First-principles data

r²SCAN+rVV10 gives the reaction O-H* + Hf(NMe2)4 → O-Hf(NMe2)3* + HNMe2 (Hf(NMe2)4 = tetrakis(dimethylamido)hafnium) at a full inhibitor layer of aniline (bound by aniline + OH* → C6H6N* + H2O; 4.5 per nm²), less one molecule per cell, on non-crystalline Al2O3 with 7.2 surface OH groups per square nanometer (1.11 nm² cell) (remark: not checked against measurements; from a constrained structure, not a true saddle; one patch of a glass that a learned potential made; the slab has a lower form) a transition-state energy (relative to the separated reactants) of 3.48 eV and an activation barrier (from the adsorbed state) of 4.24 eV.
r²SCAN+rVV10 gives the reaction [C2H5S]* + Hf(NMe2)4 → NMe2* + [C2H5S]Hf(NMe2)3 (Hf(NMe2)4 = tetrakis(dimethylamido)hafnium) at a full inhibitor layer of ethanethiol (bound by EtSH → C2H5S* + ½ H2; 6.3 per nm²), less one molecule per cell, on clean ruthenium (0001) surface (1.57 nm² cell) (remark: not checked against measurements; from a constrained structure, not a true saddle) a transition-state energy (relative to the separated reactants) of 2.65 eV and an activation barrier (from the adsorbed state) of 3.31 eV.
optB88-vdW//r²SCAN+rVV10 predicts that the reaction O-[C4H12NSi]* + Ru(EtCp)2 → O-Ru(EtCp)* + [C4H12NSi]EtCp (Ru(EtCp)2 = bis(ethylcyclopentadienyl)ruthenium) at a full inhibitor layer of bis(dimethylamino)dimethylsilane (bound by SiMe2(NMe2)2 + H* → SiC4H12N* + C2H7N; 2.1 per nm²), less one molecule per cell, on non-crystalline SiO2 with 4.1 surface OH groups per square nanometer (1.45 nm² cell) (remark: not checked against measurements; a higher saddle may lie on the way; an unconfirmed saddle; one patch of a glass that a learned potential made; the reference layer relaxed to a lower form; the slab has a lower form) has a transition-state energy (relative to the separated reactants) of 2.58 eV and an activation barrier (from the adsorbed state) of 3.87 eV.
r²SCAN+rVV10 predicts that the reaction O-H* + Hf(NMe2)4 → O-Hf(NMe2)3* + HNMe2 (Hf(NMe2)4 = tetrakis(dimethylamido)hafnium) at a full inhibitor layer of acetylacetone (enol) (bound by Hacac + OH* → C5H7O2* + H2O; 3.3 per nm²), less one molecule per cell, on amorphous HfO2 with 6.7 OH per nm² (1.19 nm² cell) (remark: not checked against measurements; a surface atom is drawn up, over an unknown barrier; an unconfirmed saddle; one patch of a glass that a learned potential made) has a transition-state energy (relative to the separated reactants) of 0.69 eV, an activation barrier (from the adsorbed state) of 1.45 eV and a shift of the transition-state energy by the inhibitor (inhibited less uninhibited surface, each at its best site) of 2.74 eV.
optB88-vdW//r²SCAN+rVV10 predicts that the reaction MoCl5 → MoCl4* + Cl* at a full inhibitor layer of (dimethylamino)trimethylsilane (bound by SiMe3(NMe2) → SiC5H14N* + ½ H2; 2.0 per nm²) on bare W(110) (1.48 nm² cell) (remark: not checked against measurements; from a constrained structure, not a true saddle; the inhibitors move aside, over an unknown barrier) has a transition-state energy (relative to the separated reactants) of -5.12 eV, an activation barrier (from the adsorbed state) of 0.26 eV and a shift of the transition-state energy by the inhibitor (inhibited less uninhibited surface, each at its best site) of 0.88 eV.
r²SCAN+rVV10 gives the reaction RuO4 → RuO4* (in which the surface's Si-N bond parts) at a full inhibitor layer of benzenethiol (bound by PhSH + NH2* → C6H5S* + NH3; 3.4 per nm²) on amorphous Si3N4 with surface densities of 4.3 NH2 and 4.3 NH per nm² (1.16 nm² cell) (remark: not checked against measurements; from a constrained structure, not a true saddle; its edge-sharing tetrahedra may be unusually reactive; one patch of a glass that a learned potential made; the slab has a lower form) a transition-state energy (relative to the separated reactants) of 2.49 eV, an activation barrier (from the adsorbed state) of 2.86 eV and a shift of the transition-state energy by the inhibitor (inhibited less uninhibited surface, each at its best site) of 2.09 eV.
r²SCAN+rVV10 predicts that the reaction C5H7O2* + H2O → Hacac + OH* at a full inhibitor layer of acetylacetone (enol) (bound by Hacac → C5H7O2* + ½ H2; 2.7 per nm²) on clean copper (111) surface (1.48 nm² cell) (remark: this method missed its lab check on layers' densities and losses; from a constrained structure, not a true saddle) has a transition-state energy (relative to the separated reactants) of -0.08 eV.
r²SCAN+rVV10 gives the reaction [C5H14NSi]* + SiH2(NEt2)2 → NEt2* + [C5H14NSi]SiH2(NEt2)* (SiH2(NEt2)2 = bis(diethylamino)silane) at a full inhibitor layer of (dimethylamino)trimethylsilane (bound by SiMe3(NMe2) → SiC5H14N* + ½ H2; 2.0 per nm²) on clean molybdenum (110) surface (1.54 nm² cell) (remark: not checked against measurements; from a constrained structure, not a true saddle) a transition-state energy (relative to the separated reactants) of 2.68 eV and an activation barrier (from the adsorbed state) of 3.28 eV.
rev-vdW-DF2 on r²SCAN+rVV10 geometries gives the reaction Si-O + CH3OH → Si-OCH3 + H-O of one molecule with one Si-O bond in organosilicate glass (SiCOH) with CH3/Si = 2/3 (Si27C18O45H54 model) (at one 1.63 Å bond picked for a low transition state, with the attacked Si bonded to 4 O, and the leaving O to 2 Si at an angle of 134° to the bond) (remark: barely checked against measurements; the glass is a bond-switching model; probably about 0.2 eV too low, to judge by coupled cluster on molecules) a transition-state energy (relative to the free gas and the empty glass) of 0.77 eV and an activation barrier (from the molecule's lowest state beside the bond) of 1.24 eV.
ωB97M-V//r²SCAN+rVV10 gives the reaction O-H* + Ru(tmm)(CO)3 → O-Ru(CO)3(tmm·H)* (Ru(tmm)(CO)3 = tricarbonyl(trimethylenemethane)ruthenium) at a full inhibitor layer of butanethiol (bound by BuSH + OH* → C4H9S* + H2O; 3.0 per nm²), less one molecule per cell, on hydroxylated (-111) surface of monoclinic ZrO2, with 4.5 bridging OH groups per nm² (1.33 nm² cell) (remark: not checked against measurements; an unconfirmed saddle) a transition-state energy (relative to the separated reactants) of 0.58 eV, an activation barrier (from the adsorbed state) of 1.63 eV and a shift of the transition-state energy by the inhibitor (inhibited less uninhibited surface, each at its best site) of 0.13 eV.